Computed values

Formula, Space group, System, Theory, Remark, Result
Al1 Mo8 Si15, P4mm, -, DFT (r2SCAN), -, K0 216 GPa
K16Zn8OTe15, Pmn21, -, r2SCAN+rVV10, -, K0 20 GPa
Co4 Cr2 O16 Sc3 V3, P2, (001) surface, DFT (r2SCAN), may be polar, γ_surf 1.34 J/m2
Ba3Ni2PdO9, P63/mmc, -, r2SCAN+U, -, calculated density 6.27 g/cc
ordered Ca₂Sn₀.₅Si₀.₅O₂, Pmn2₁, -, DFT (r2SCAN), -, calculated density 3.35 g/cc; E_hull (compound itself excluded from the hull) 129 meV/atom; E_coh per atom 5.24 eV per atom
Sr2LaAlO5, Ima2, -, DFT (r2SCAN), -, calculated density 5.39 g/cc; E_hull (compound itself excluded from the hull) 21 meV/atom; E_coh per atom 6.14 eV per atom
Mo2 O11 Pb1 Se2, P1̄, -, r2SCAN+rVV10, -, calculated band gap 2.43 eV
Al1 Sc9, P6̄m2, -, DFT (r2SCAN), the magnetic order is undecided, net magnetization 0.59 Bohr magnetons per atom